Calculated properties

Calculations on Rh on Al's site in GaAl3P4 (P-43m) (an ordered alloy) with r2SCAN (remark: this charge state isn't settled) yield a net atomic charge of Rh from Bader analysis, defect charge state 0 of 0.06 e.
Calculations on Rh on the Al site in luzonite Ga0.75Al0.25As (an ordered alloy) with r2SCAN yield a net atomic charge of Rh from Bader analysis, defect charge state +2 of -0.05 e, a net atomic charge of Rh from Bader analysis, defect charge state +1 of -0.04 e and a net atomic charge of Rh from Bader analysis, defect charge state -2 of -0.15 e.